gas-phase reaction Zr(NMe2)3(Me-amd) → Zr(NMe2)3 + Me-amd, Me-amd: N,N'-dimethylacetamidinato by a collision-limit estimate on CCSD(T)//PBE0-D3(BJ) (remark: not checked against measurements; the program warned about an electronic state) -> upper-limit estimate of log10(k_∞ / s⁻¹) at T = 200 °C -31.9, upper-limit estimate of log10(k_∞ / s⁻¹) at T = 300 °C -22.9, upper-limit estimate of log10(k_∞ / s⁻¹) at T = 400 °C -16.5
the gas-phase reaction SnH(NMe2)3 → Sn(NMe2)3 + H by a collision-limit estimate on PBE0-D3(BJ) (remark: not checked against measurements) -> upper-limit estimate of log10(k_∞ / s⁻¹) at T = 200 °C -12.6, upper-limit estimate of log10(k_∞ / s⁻¹) at T = 300 °C -7.5, upper-limit estimate of log10(k_∞ / s⁻¹) at T = 400 °C -3.9
gas-phase reaction Si(GeH3)Cl3 → SiCl3 + GeH3 by a collision-limit estimate on PBE0-D3(BJ) (remark: not checked against measurements) -> upper-limit estimate of log10(k_∞ / s⁻¹) at T = 200 °C -14.5, upper-limit estimate of log10(k_∞ / s⁻¹) at T = 300 °C -8.8, upper-limit estimate of log10(k_∞ / s⁻¹) at T = 400 °C -4.7
gas-phase reaction [InCl2(SH)]2 → 2 InCl2(SH) by a collision-limit estimate on CCSD(T)//PBE0-D3(BJ) (remark: not checked against measurements) -> upper-limit estimate of log10(k_∞ / s⁻¹) at T = 200 °C 4.7, upper-limit estimate of log10(k_∞ / s⁻¹) at T = 300 °C 7.4, upper-limit estimate of log10(k_∞ / s⁻¹) at T = 400 °C 9.4
gas-phase reaction GaH2(NEtMe) → GaH2 + NEtMe by a collision-limit estimate on ωB97M-V//PBE0-D3(BJ) (remark: not checked against measurements) -> upper-limit estimate of log10(k_∞ / s⁻¹) at T = 200 °C -17.7, upper-limit estimate of log10(k_∞ / s⁻¹) at T = 300 °C -11.4, upper-limit estimate of log10(k_∞ / s⁻¹) at T = 400 °C -6.9
gas-phase reaction Mo(PhEt)2 → Mo(PhEt) + PhEt, PhEt: ethylbenzene by a collision-limit estimate on CCSD(T)//PBE0-D3(BJ) (remark: not checked against measurements) -> upper-limit estimate of log10(k_∞ / s⁻¹) at T = 200 °C -21.1, upper-limit estimate of log10(k_∞ / s⁻¹) at T = 300 °C -13.8, upper-limit estimate of log10(k_∞ / s⁻¹) at T = 400 °C -8.7
gas-phase reaction IrF → Ir + F by a collision-limit estimate on ωB97M-V//PBE0-D3(BJ) (remark: not checked against measurements; unsure, as CCSD(T) disagrees; spin-orbit coupling is treated only roughly) -> upper-limit estimate of log10(k_∞ / s⁻¹) at T = 200 °C -26.2, upper-limit estimate of log10(k_∞ / s⁻¹) at T = 300 °C -18.9, upper-limit estimate of log10(k_∞ / s⁻¹) at T = 400 °C -13.8
gas-phase reaction TiCl3(NEtMe) → TiCl3 + NEtMe by a collision-limit estimate on PBE0-D3(BJ) (remark: not checked against measurements) -> upper-limit estimate of log10(k_∞ / s⁻¹) at T = 200 °C -12.6, upper-limit estimate of log10(k_∞ / s⁻¹) at T = 300 °C -7.0, upper-limit estimate of log10(k_∞ / s⁻¹) at T = 400 °C -3.2
gas-phase reaction Ni(CO)3(NCMe) → Ni(CO)3 + MeCN, NCMe: acetonitrile by a collision-limit estimate on ωB97M-V//PBE0-D3(BJ) (remark: not checked against measurements; unsure, as CCSD(T) disagrees; at the collision or kT/h limit) -> upper-limit estimate of log10(k_∞ / s⁻¹) at T = 400 °C 13.1
gas-phase reaction Sr(iPr-fmd)2 → Sr(iPr-fmd) + iPr-fmd, iPr-fmd: N,N'-diisopropylformamidinato by a collision-limit estimate on PBE0-D3(BJ) (remark: not checked against measurements) -> upper-limit estimate of log10(k_∞ / s⁻¹) at T = 200 °C -24.1, upper-limit estimate of log10(k_∞ / s⁻¹) at T = 300 °C -16.2, upper-limit estimate of log10(k_∞ / s⁻¹) at T = 400 °C -10.7
gas-phase reaction GeH3(vinyl) → GeH3 + vinyl by a collision-limit estimate on ωB97M(2)//PBE0-D3(BJ) (remark: not checked against measurements) -> upper-limit estimate of log10(k_∞ / s⁻¹) at T = 200 °C -21.6, upper-limit estimate of log10(k_∞ / s⁻¹) at T = 300 °C -14.6, upper-limit estimate of log10(k_∞ / s⁻¹) at T = 400 °C -9.7
gas-phase reaction TaF4Br → TaF3Br + F by a collision-limit estimate on ωB97M(2)//PBE0-D3(BJ) (remark: not checked against measurements) -> upper-limit estimate of log10(k_∞ / s⁻¹) at T = 200 °C -44.5, upper-limit estimate of log10(k_∞ / s⁻¹) at T = 300 °C -33.6, upper-limit estimate of log10(k_∞ / s⁻¹) at T = 400 °C -26.0